{"compound": "ErGa₂", "space_group": "P6/mmm, No. 191", "method": "GGA-PBEsol", "electronic density of states near the Fermi level (within about 0.2 eV) [states/eV per atom]": 1.825, "avg. Fermi velocity vF [10⁵ m/s]": 1.629, "DOS spin polarization near EF [%]": -73.94, "max. atomic spin moment ms [Bohr magnetons]": 2.487}
{"compound": "NiO", "system": "two-dimensional structure, in-plane εxx = εyy = -1.5%", "method": "GGA-PBE", "electronic density of states near the Fermi level (within about 0.2 eV) [states/eV per atom]": 0.707, "DOS spin polarization near EF [%]": -33.22, "max. atomic spin moment ms [Bohr magnetons]": 0.814}
{"compound": "cubic NTa", "method": "revPBE", "electronic density of states near the Fermi level (within about 0.2 eV) [states/eV per atom]": 0.387, "avg. Fermi velocity vF [10⁵ m/s]": 9.904, "GH [GPa]": 103.7, "E_VRH [GPa]": 280.9, "elastic stiffness constant C11 [GPa]": 679.7, "elastic stiffness constant C12 [GPa]": 141.5, "measured": "NTa (hexagonal): Young's modulus = 590 GPa"}
{"compound": "Sn2Si3C4Ge", "space_group": "P3m1", "system": "-0.75% biaxial strain in the (0001) plane", "method": "rev-vdW-DF2", "electronic density of states near the Fermi level (within about 0.2 eV) [states/eV per atom]": 0.154, "strain energy per atom [meV atom⁻¹]": 1.907, "avg. in-plane stress (+ = tension) [GPa]": -2.717}